| crystal | system | method | remark | standard Gibbs energy change at 25 °C [kJ/mol] |
|---|---|---|---|---|
| the aqueous conversion of [Bi(H2PO4)2(H2O)4]⁺ (distorted pentagonal pyramidal, singlet, ligand bound by 2 phosphoryl O, protonated at phosphoryl O ×4) to [Bi(H2PO4)2(H2O)3]⁺ (square pyramidal, singlet, ligand bound by 2 phosphoryl O, protonated at phosphoryl O ×4) | balanced by liquid water; ligand, in any protonation state: phosphate | r2SCAN-D4/SMD//B3LYP-D4 with no outer waters | not checked against measurements | 9.8 |
| aqueous conversion of [Pb(H2PO4)2(H2O)3] (roughly square pyramidal, singlet, ligand bound by 2 phosphoryl O, protonated at phosphoryl O ×4) to [Pb(H2PO4)2(H2O)] (trigonal pyramidal, singlet, ligand bound by 2 phosphoryl O, protonated at phosphoryl O ×4) | balanced by liquid water; ligand, in any protonation state: phosphate | r2SCAN-D4/SMD//B3LYP-D4 with no outer waters | not checked against measurements | -1.9 |